Compound & Space group & Case & Functional & Remark & Result \\
\hline
Al$_3$Cu$_2$PtZr$_3$ & No. 157 & neutral vacant Zr site, 27-atom simulation cell & HSE & - & density of electronic states g(E) within roughly 0.4 eV on either side of the Fermi level 0.471 states/eV per atom \\
Al$_2$FeMn & - & (110) surface slab, t ≈ 8 Å, outermost Fe atoms replaced with Co & HSE & doubtful & electron work function 4.8 eV \\
Pd3Cu13 & Amm2 & neutral Pd-on-Cu antisite (site 5 of 7), 32-atom cell, Pd-rich & GGA-PBEsol & - & defect formation enthalpy ΔH$_f$ -0.1 eV \\
Al$_9$NbTi$_2$ & No. 139 & Ti-site vanadium, 1 in every 8 substituted & r²SCAN & - & density of electronic states g(E) within roughly 0.4 eV on either side of the Fermi level 0.325 states/eV per atom \\
NiNbSi & No. 129 & - & GGA-PBEsol & - & density of electronic states g(E) within roughly 0.4 eV on either side of the Fermi level 0.682 states/eV per atom \\
YOs2Si2 & I4/mmm & - & r²SCAN+SOC & - & density of electronic states g(E) within roughly 0.4 eV on either side of the Fermi level 0.528 states/eV per atom \\
AsS & No. 19 & S-site P (site 1 of 2), 1 in every 16 substituted & HSE06+D3(BJ) & doubtful: it includes the strain energy of another functional's geometry & substitution energy E$_{sub}$ 1.7 eV \\
CoC$_4$N$_2$H$_4$Cl$_2$ & - & C-site P in a sheet, 1 in every 8 substituted & r²SCAN & doubtful: the run may have ended in a false, metastable or unconverged electronic or spin state & M$_{tot}$ per cell 3 Bohr magnetons; largest atomic spin magnetic moment 1.112 Bohr magnetons \\